r2SCAN+rVV10 gives the etch step (*O)2SiF2 + Cl2(g) → (*O)SiClF2 + *OCl (Cl2 breaking the Si-O back bond; once the site has reacted with 1 HF) on α-quartz SiO₂(10-10) surface with 7.6 vicinal Si-OH groups per nm² (1.31 nm² cell) (remark: this method missed its lab check on barriers; a lower path may exist) an activation barrier relative to the adsorbed reactants of 3.08 eV, a saddle-point energy relative to the separated-reactant asymptote of 2.70 eV, a back-reaction barrier of 0.77 eV and an overall barrier height (largest energy of any state relative to any preceding state) of 3.08 eV.